Calculated properties

Sc₂NO (space group R3̄m) | SevenNet-l3i5 (machine-learned potential) | VRH shear modulus G: 99.59 GPa | Young's modulus E in the Hill approximation: 250.3 GPa | C11: 304.6 GPa | C12: 104.9 GPa | C13: 108.6 GPa | C33: 290.7 GPa
ordered TiMnNiGa₀.₅Al₀.₅ (space group P4̄m2) | DFT-LDA | VRH shear modulus G: 97.50 GPa | Young's modulus E in the Hill approximation: 252.7 GPa | C11: 340.9 GPa | C12: 128.0 GPa | C13: 149.2 GPa | C33: 320.5 GPa
ordered ZrSi₀.₅Ge₀.₅O₄ (space group I4̄m2) | GGA-PBEsol | VRH shear modulus G: 92.11 GPa | Young's modulus E in the Hill approximation: 241.4 GPa | C11: 377.2 GPa | C12: 76.14 GPa | C13: 145.6 GPa
MgSc₂SnO₆ (space group R3) | SevenNet-l3i5 (machine-learned potential) | VRH shear modulus G: 73.53 GPa | Young's modulus E in the Hill approximation: 190.6 GPa | C11: 272.6 GPa | C12: 128.0 GPa | C13: 96.05 GPa | C33: 226.7 GPa
LaY₂Co₄Ga₂ (space group C2/m) | PET-OMat-S (machine-learned potential) | VRH shear modulus G: 33.87 GPa | Young's modulus E in the Hill approximation: 90.53 GPa | Poisson's ratio from the Hill-averaged bulk and shear moduli: 0.336 | polycrystalline longitudinal sound velocity: 4.434 km s⁻¹ | polycrystalline shear wave velocity: 2.202 km s⁻¹ | ΘD (elastic): 279.3 K
Ta₄Nb₃ (space group I4/mmm) | PET-OMat-S (machine-learned potential) | VRH shear modulus G: 19.88 GPa | Young's modulus E in the Hill approximation: 57.50 GPa | C11: 227.3 GPa | C12: 154.6 GPa | C13: 154.4 GPa | C33: 226.4 GPa
Sr₂PdGa₃ (space group Fmmm) | PET-MAD-S 1.6 (machine-learned potential) | VRH shear modulus G: 18.47 GPa | Young's modulus E in the Hill approximation: 49.24 GPa | relative energy vs. the P6̄m2 polymorph: 50.47 meV per atom | Poisson's ratio from the Hill-averaged bulk and shear moduli: 0.333 | polycrystalline longitudinal sound velocity: 3.699 km s⁻¹ | polycrystalline shear wave velocity: 1.851 km s⁻¹
BaAg2SbSi (space group I4mm) | PET-OMat-S (machine-learned potential) | VRH shear modulus G: 27.59 GPa | Young's modulus E in the Hill approximation: 70.71 GPa | C11: 89.79 GPa | C12: 25.22 GPa | C13: 43.18 GPa | C33: 83.54 GPa
UGeS (space group P4/nmm) | MACE-MPA-0 (machine-learned potential) | VRH shear modulus G: 67.35 GPa | Young's modulus E in the Hill approximation: 160.3 GPa | C11: 175.5 GPa | C12: 95.38 GPa | C13: 25.18 GPa | C33: 151.6 GPa
Zr₅Zn₂C₃ (space group R3̄m) | PET-MAD-S 1.6 (machine-learned potential) | VRH shear modulus G: 70.84 GPa | Young's modulus E in the Hill approximation: 178.8 GPa | C11: 268.4 GPa | C12: 73.64 GPa | C13: 58.90 GPa | C33: 214.7 GPa
Cd2HgZn2Te5 (space group I-4m2), on the lattice of Mg2HgZn2Te5 | GGA-PBEsol | VRH shear modulus G: 16.94 GPa | Young's modulus E in the Hill approximation: 45.38 GPa | C11: 74.03 GPa | C12: 26.43 GPa | C13: 40.03 GPa
Zr₂Se₃ (space group R3̄) | PET-MAD-S 1.6 (machine-learned potential) | VRH shear modulus G: 41.03 GPa | Young's modulus E in the Hill approximation: 101.7 GPa | C11: 109.4 GPa | C12: 29.55 GPa | C13: 49.21 GPa | C33: 113.9 GPa
Cu₂ZnSiS₂Se₂ (space group P1) | PET-OMat-S (machine-learned potential) | VRH shear modulus G: 31.93 GPa | Young's modulus E in the Hill approximation: 83.27 GPa | Poisson's ratio from the Hill-averaged bulk and shear moduli: 0.304 | polycrystalline longitudinal sound velocity: 4.965 km s⁻¹ | polycrystalline shear wave velocity: 2.636 km s⁻¹ | ΘD (elastic): 323.1 K
Ba2CuCl6 (space group I4/mmm) | SevenNet-0 (machine-learned potential) | VRH shear modulus G: 8.07 GPa | Young's modulus E in the Hill approximation: 22.37 GPa | C11: 56.25 GPa | C12: 26.94 GPa | C13: 24.70 GPa | C33: 37.14 GPa
SrMnZn3 (space group Pm-3m) | SevenNet-l3i5 (machine-learned potential) (remark: not the ground state) | VRH shear modulus G: 17.02 GPa | Young's modulus E in the Hill approximation: 45.68 GPa | highest Γ-point phonon frequency of the simulation cell: 266.3 cm⁻¹ | Poisson's ratio from the Hill-averaged bulk and shear moduli: 0.342
CaMg₅ZnCu (space group C2/c) | MACE-MPA-0 (machine-learned potential) | VRH shear modulus G: 15.15 GPa | Young's modulus E in the Hill approximation: 39.79 GPa | highest Γ-point phonon frequency of the simulation cell: 258.7 cm⁻¹ | ΔE relative to the Imm2 configuration: 1.200 meV per atom | Poisson's ratio from the Hill-averaged bulk and shear moduli: 0.313 | polycrystalline longitudinal sound velocity: 4.568 km s⁻¹